r2SCAN meta-GGA predicts that La3Ni2P2N3 (I4/mmm, tetragonal) has an unscreened intraband plasma energy of 3.14 eV, a minimum unscreened ħω_p over polarizations of 1.19 eV, a lowest-energy plasmon of 12.85 eV, a total solar absorptance of an opaque surface of 63 %, a visible transmittance T_vis at a film thickness of 10 nm of 47 % and a width of the hyperbolic region of 0.13 eV.
r2SCAN meta-GGA gives Sr2AgZn4In3 (P-4m2, tetragonal) an unscreened intraband plasma energy of 5.11 eV, a minimum unscreened ħω_p over polarizations of 4.57 eV, a lowest-energy plasmon of 10.88 eV, a −Re(ε)/Im(ε) at a wavelength of 633 nm of 0.39, a total solar absorptance of an opaque surface of 34 % and a visible transmittance T_vis at a film thickness of 10 nm of 26 %.